Computed values

With DFT (r2SCAN), we obtain for an ultrathin sheet of ordered MoS₀.₅Se₁.₅ a lowest optical phonon at the zone centre (negative if imaginary) of 116.7 cm⁻¹.